First-principles data

With DFT-LDA, we obtain for Nb6PtAu [#200] a computed band gap of 0.0 eV.